Computed values

r2SCAN+rVV10 gives the fluorinated rutile GeO₂(110) surface (5.6 terminal and 5.6 bridging F per nm²) after adsorption of 1.9 HF per nm² (cell area 1.07 nm²) (remark: sensitive to the slab's thickness) a q_F from Bader charge analysis, averaged over added F with 1 H in the first coordination shell of -0.75 e and a mean bonded F-H interatomic distance, added F attached to 1 H of 0.936 Å.
HSE06-D3(BJ)//r2SCAN+rVV10 gives the reaction Cu* + Cl* + HCOOH(g) → Cu vacancy + Cu(HCOO)(g) + HCl(g) at a top Cu atom (originally bonded to 3 Cl) on CuCl surface with (110) orientation (cell area 1.60 nm²) (remark: r2SCAN+rVV10 missed its lab check on which materials etch; the whole slab distorted, so it may not be the real surface) an overall reaction energy per atom removed of 3.68 eV.
hybrid DFT (HSE06) gives a niobium-on-silicon substitution in zinc-blende Si₀.₅Ge₀.₅ (#216) (ordered alloy, lowest-energy configuration for each charge state) (remark: not checked against measurements) a change in defect formation energy at -1.5% volumetric strain under hydrostatic deformation, charge state -1, Fermi level at the VBM of 94 meV, a change in defect formation energy at +1.5% volumetric strain under hydrostatic deformation, charge state -1, Fermi level at the VBM of -92 meV, an E_f(ε) − E_f(0) for charge state q = -1 with EF at the VBM, biaxial strain ε = -2% in the (001) plane, most favorable orientation of 37 meV, an E_f(ε) − E_f(0) for charge state q = -1 with EF at the VBM, biaxial strain ε = +2% in the (001) plane, most favorable orientation of -350 meV, a change in defect formation energy at -1% strain under uniaxial stress along [110] for charge state -1, most favorable orientation, Fermi level at the VBM of -36 meV and a change in defect formation energy at +1% strain under uniaxial stress along [110] for charge state -1, most favorable orientation, Fermi level at the VBM of -83 meV.
r2SCAN ΔSCF gives Ca on La's site next to N on O's site in rhombohedral LaAlO3 (R-3c) (charge +2, atom: Ca with 1 N at 2.29 Å, 9 O at 2.34 to 2.87 Å and 1 Al at 2.88 Å, part of the defect) (remark: such values missed their lab check, which had only other elements) a Ca 2p core-level shift with respect to Ca_La in the -1 charge state of -0.57 eV, a Ca 2p initial-state CLS vs. Ca_La (q = -1) of -0.59 eV and a final-state contribution to the Ca 2p core-level shift relative to Ca on the La site in charge state -1 of 0.02 eV.
PBEsol ΔSCF on r2SCAN+rVV10 geometries predicts that a B atom (bonded to 3 Cl, and to O of the surface) of intact adsorbed BCl3 on OH-terminated m-ZrO₂(-111) (4.5 bridging OH nm⁻²) (adsorbate coverage of 0.75 per nm²) (remark: not checked against measurements; a bond of the surface opens) has a ΔEB(B 1s) relative to B bound to 3 Cl in BCl₃(g) of -2.00 eV.
PBEsol on HSE06 geometries gives Ag on In's site in bixbyite In2O3 (Ia-3) (charge -1, spin 1/2, on the In site with 6 O at a mean 2.19 Å, about C2 symmetry, nucleus: O with 3 In at 2.13 to 2.18 Å and 1 Ag at 2.29 Å, 2.29 Å from the atom with the most spin, mean of 2 alike) a ¹⁷O isotropic hyperfine coupling constant of -29.1 MHz, a ¹⁷O dipolar hyperfine coupling T (A∥ = a_iso + 2T) of -17.5 MHz, a ¹⁷O CQ of 0.79 MHz and a Voronoi spin population of the atom of 0.113 electrons.
rev-vdW-DF2 predicts that atomically adsorbed fluorine on the Si termination of tetragonal WSi₂(112) after preadsorption of 14.5 Si atoms per nm² (A = 1.24 nm²) (remark: this method missed its lab check on clean surfaces; the surface itself rearranges; the search may have missed a lower arrangement of the layer) has an E_ads (negative if bound) of -5.62 eV and a change in adsorption energy relative to the clean surface (positive = weaker binding) of 0.04 eV.
DFT (r2SCAN) predicts that a carbon-on-oxygen substitution next to a carbon-on-oxygen substitution in ferroelectric orthorhombic hafnium(IV) oxide (charge +4, at a 4-fold site of O, C1 symmetry, atom: the other of the defect's two C, with 1 C, 4 Hf and 4 O as neighbours) has a highest local vibrational mode (LVM) frequency with only this atom allowed to move of 1131 1/cm, an Einstein-oscillator wavenumber ν̃_E for one atom vibrating along its second-stiffest axis in an otherwise rigid lattice of 716 1/cm and a ν̃_E (softest axis, all other atoms fixed) of 429 1/cm.